First-principles data

[PBEsol] Li2AuInCl6 (space group R3): elastic Debye temperature = 163.1 K
[r2SCAN] monoclinic Ge₃HfO₈ (space group C2/m, No. 12): elastic Debye temperature = 654.7 K
[PBEsol] tetragonal LiCo₂GaS₄ (space group I4̄2m, No. 121): elastic Debye temperature = 336.2 K
[r2SCAN] monoclinic Sr₂AgCuS₄ (space group C2/m, No. 12): elastic Debye temperature = 244.4 K
[r2SCAN] cotunnite-type CaH2 (space group Pnma): elastic Debye temperature = 611.6 K
[r2SCAN] Mg2AgAlTe4 (space group I-42m): elastic Debye temperature = 194.0 K
[r2SCAN] tetragonal NbAl₃ (space group P4/mmm, No. 123): elastic Debye temperature = 407.3 K
[PBEsol] Rb4GaI5 (space group I4): elastic Debye temperature = 110.0 K
[PET-OMAD-S (machine-learned potential)] monoclinic LuInSi₂O₇ (space group C2, No. 5): elastic Debye temperature = 465.5 K
[PBEsol] trigonal CsScSe₂ (space group P3̄m1, No. 164): elastic Debye temperature = 240.2 K
[PBEsol] HfW2C2 (space group Immm): elastic Debye temperature = 417.0 K
[SG4] tetragonal MgSc₂In (space group P4/mmm, No. 123): elastic Debye temperature = 350.3 K
[PBEsol] tetragonal Li₃BiS₄ (space group I4̄2m, No. 121): elastic Debye temperature = 212.9 K
[r2SCAN] orthorhombic ordered Si₀.₅Sn₀.₅ (space group Pmma, No. 51): elastic Debye temperature = 324.8 K
[PBEsol] ScBiO4 (space group Cmmm): elastic Debye temperature = 462.8 K
[PBEsol] CdB2TiO6 (space group R-3): elastic Debye temperature = 583.9 K
[PBEsol] trigonal YIn₂GaN₄ (space group P3m1, No. 156): elastic Debye temperature = 358.7 K
[PBEsol] rhombohedral CaNi₂Cd (space group R3̄m, No. 166): elastic Debye temperature = 267.0 K
[HISS] tetragonal Rb₂TeBr₄I₂ (space group I4/m, No. 87): elastic Debye temperature = 95.23 K
[SevenNet-0 (machine-learned potential)] monoclinic Sr₂Ag₂Se₃ (space group C2/m, No. 12): elastic Debye temperature = 181.1 K
[HSE06] Mg2Zn2S3Te (space group Cmmm): elastic Debye temperature = 381.0 K
[PBEsol] monoclinic CaHOAt (space group C2/m, No. 12): elastic Debye temperature = 164.4 K
[PBEsol] hexagonal RbY₂TlS₄ (space group P6̄m2, No. 187): elastic Debye temperature = 269.0 K
[PBEsol] tetragonal MgMoRu₂ (space group P4/mmm, No. 123): elastic Debye temperature = 430.9 K
[PBEsol] Hf2ZrWN4 (space group Pmm2): elastic Debye temperature = 535.8 K
[rev-vdW-DF2] Cd5S3Te2 (space group I-4m2): elastic Debye temperature = 175.5 K
[MACE-MPA-0+D3(BJ) (machine-learned potential)] triclinic In₅SnBi₃Te (space group P1, No. 1): elastic Debye temperature = 127.3 K
[PBEsol] rhombohedral RbScTe₂ (space group R3̄m, No. 166): elastic Debye temperature = 205.6 K
[PET-OMat-S (machine-learned potential)] orthorhombic InGa₅P₆ (space group Pmm2, No. 25): elastic Debye temperature = 386.1 K
[PET-OMAD-S (machine-learned potential)] orthorhombic Al₃P₂As (space group Imm2, No. 44): elastic Debye temperature = 449.6 K
[PET-OMat-S (machine-learned potential)] orthorhombic ZrAgGa (space group Amm2, No. 38): elastic Debye temperature = 300.4 K
[PBEsol] orthorhombic La₂Pt₂O₃N (space group Fmmm, No. 69): elastic Debye temperature = 313.8 K